Simulation summary

## Si30C10O55H30 supercell representing OSG (SiCOH) with 1 terminal methyl per 3 Si, reaction Si-CH3 + H2S → Si-SH + CH4 of one molecule with one Si-CH3 bond, at one 1.84 Å bond picked as typical, with the attacked Si bonded to 3 O and 1 C, and the leaving C to 3 H and 1 Si at angles of 107°, 113° and 114° to the bond
r2SCAN+rVV10 results
remark: the glass is a bond-switching model
zero-point vibrational energy correction for the pre-reactive complex with respect to the separated molecule and glass: 0.04 eV
transition-state ΔZPE with respect to the free molecule and the bare glass: 0.02 eV
ΔZPE of reaction (free gas + empty glass → reacted glass + gas-phase by-product): 0.07 eV

## amorphous Zn2SiO4, reaction Si-O + NH3 → Si-NH2 + H-O of one molecule with one Si-O bond, at one 1.64 Å bond picked as typical, with the attacked Si bonded to 4 O, and the leaving O to 1 Si and 2 Zn at angles of 121° and 125° to the bond
r2SCAN+rVV10 results
remark: a learned potential made the glass; other bonds change too
zero-point vibrational energy correction for the pre-reactive complex with respect to the separated molecule and glass: 0.18 eV
reaction-energy zero-point correction ΔZPE (free gas and pristine glass as reference): 0.15 eV

## silicon-rich hydrogenated amorphous silicon nitride (SiN:H) with 13% H (modelled as Si52N56H16), reaction Si-H + NH3 → Si-NH2 + H2 of one molecule with one Si-H bond, at one 1.48 Å bond picked as typical, with the attacked Si bonded to H at 1.48, N at 1.75, N at 1.76 and Si at 2.25 Å, and the leaving H to 1 Si
r2SCAN+rVV10 results
remark: the glass is a bond-switching model
zero-point vibrational energy correction for the pre-reactive complex with respect to the separated molecule and glass: 0.10 eV
transition-state ΔZPE with respect to the free molecule and the bare glass: -0.03 eV
ΔZPE of reaction (free gas + empty glass → reacted glass + gas-phase by-product): -0.17 eV

## hydrogenated amorphous silicon carbonitride (SiCN:H) with 21% H (modelled as Si46N32C26H28), reaction Si-H + HCl → Si-Cl + H2 of one molecule with one Si-H bond, at one 1.5 Å bond picked as typical, with the attacked Si bonded to H at 1.50, C at 1.78, C at 1.82 and C at 1.97 Å, and the leaving H to 1 Si
r2SCAN+rVV10 results
remark: the glass is a bond-switching model; this glass's gap and easiest reactions may be those of defects
zero-point vibrational energy correction for the pre-reactive complex with respect to the separated molecule and glass: 0.05 eV
ΔZPE of reaction (free gas + empty glass → reacted glass + gas-phase by-product): -0.10 eV

## borophosphosilicate glass with a 3:2:14 molar ratio of boron to phosphorus to silicon (model composition Si28B6P4O75), reaction Si-O + H2S → Si-SH + H-O of one molecule with one Si-O bond, at one 1.61 Å bond picked as typical, with the attacked Si bonded to 4 O, and the leaving O to 2 Si at an angle of 150° to the bond
r2SCAN+rVV10 results
remark: the glass is a bond-switching model
zero-point vibrational energy correction for the pre-reactive complex with respect to the separated molecule and glass: 0.06 eV
transition-state ΔZPE with respect to the free molecule and the bare glass: 0.07 eV
reaction-energy zero-point correction ΔZPE (free gas and pristine glass as reference): 0.14 eV

## GeO2 (amorphous), reaction Ge-O + HCl → Ge-Cl + H-O of one molecule with one Ge-O bond, at one 1.74 Å bond picked as typical, with the attacked Ge bonded to 4 O, and the leaving O to 2 Ge at an angle of 126° to the bond
r2SCAN+rVV10 results
remark: a learned potential made the glass
zero-point vibrational energy correction for the pre-reactive complex with respect to the separated molecule and glass: 0.06 eV

## As2Se3 (amorphous), reaction As-Se + HCl → As-Cl + H-Se of one molecule with one As-Se bond, at one 2.4 Å bond picked as typical, with the attacked As bonded to 3 Se, and the leaving Se to 1 Se and 1 As at an angle of 97° to the bond
r2SCAN+rVV10 results
remark: a learned potential made the glass; includes a lasting rearrangement of the glass
zero-point vibrational energy correction for the pre-reactive complex with respect to the separated molecule and glass: 0.03 eV
reaction-energy zero-point correction ΔZPE (free gas and pristine glass as reference): 0.05 eV

## CaMgSi2O6 (amorphous), reaction Mg-O + NH3 → Mg-NH2 + H-O of one molecule with one Mg-O bond, at one 1.96 Å bond picked as typical, with the attacked Mg bonded to 4 O, and the leaving O to 1 Si, 1 Mg and 1 Ca at angles of 104° and 127° to the bond
r2SCAN+rVV10 results
remark: a learned potential made the glass; other bonds change too
zero-point vibrational energy correction for the pre-reactive complex with respect to the separated molecule and glass: 0.13 eV

## a-Si:H (10% H, H12Si108 cell), reaction Si-H + HBr → Si-Br + H2 of one molecule with one Si-H bond, at one 1.49 Å bond picked for a low transition state, with the attacked Si bonded to H at 1.49, Si at 2.37, Si at 2.42 and Si at 2.48 Å, and the leaving H to 1 Si
r2SCAN+rVV10 results
remark: a learned potential made the glass; some cells of the glass have a lower form
zero-point vibrational energy correction for the pre-reactive complex with respect to the separated molecule and glass: 0.04 eV
ΔZPE of reaction (free gas + empty glass → reacted glass + gas-phase by-product): -0.07 eV

## amorphous Si40O70 cell representing SiOₓ at x = 1.75, reaction Si-O + HBr → Si-Br + H-O of one molecule with one Si-O bond, at one 1.65 Å bond picked for a low transition state, with the attacked Si bonded to 3 O and 1 Si, and the leaving O to 2 Si at an angle of 135° to the bond
r2SCAN+rVV10 results
remark: the glass is a bond-switching model
zero-point vibrational energy correction for the pre-reactive complex with respect to the separated molecule and glass: 0.05 eV
reaction-energy zero-point correction ΔZPE (free gas and pristine glass as reference): 0.15 eV

## carbon-doped oxide (SiCOH) with one CH3 per Si (amorphous Si22C22O33H66 model), reaction Si-CH3 + CH3OH → Si-OCH3 + CH4 of one molecule with one Si-CH3 bond, at one 1.85 Å bond picked for a low transition state, with the attacked Si bonded to 2 O and 2 C, and the leaving C to 3 H and 1 Si at angles of 111°, 111° and 112° to the bond
r2SCAN+rVV10 results
remark: the glass is a bond-switching model
zero-point vibrational energy correction for the pre-reactive complex with respect to the separated molecule and glass: 0.06 eV
transition-state ΔZPE with respect to the free molecule and the bare glass: -0.06 eV
ΔZPE of reaction (free gas + empty glass → reacted glass + gas-phase by-product): -0.01 eV

## boron-doped amorphous silica (4 B per 15 Si, Si30B8O72 supercell), reaction B-O + H2 → B-H + H-O of one molecule with one B-O bond, at one 1.36 Å bond picked as typical, with the attacked B bonded to 3 O, and the leaving O to 1 B and 1 Si at an angle of 149° to the bond
r2SCAN+rVV10 results
remark: the glass is a bond-switching model
zero-point vibrational energy correction for the pre-reactive complex with respect to the separated molecule and glass: 0.04 eV
transition-state ΔZPE with respect to the free molecule and the bare glass: 0.13 eV
reaction-energy zero-point correction ΔZPE (free gas and pristine glass as reference): 0.26 eV

## HfSiO4 (amorphous), reaction Si-O + HBr → Si-Br + H-O of one molecule with one Si-O bond, at one 1.6 Å bond picked for a low transition state and for a low product, with the attacked Si bonded to 4 O, and the leaving O to 2 Si at an angle of 130° to the bond
r2SCAN+rVV10 results
remark: a learned potential made the glass; other bonds change too
zero-point vibrational energy correction for the pre-reactive complex with respect to the separated molecule and glass: 0.06 eV

## La2Si2O7 (amorphous), reaction La-O + H2 → La-H + H-O of one molecule with one La-O bond, at one 2.64 Å bond picked as typical, with the attacked La bonded to 8 O, and the leaving O to 1 Si and 3 La at angles of 94°, 98° and 113° to the bond
r2SCAN+rVV10 results
remark: a learned potential made the glass
zero-point vibrational energy correction for the pre-reactive complex with respect to the separated molecule and glass: 0.15 eV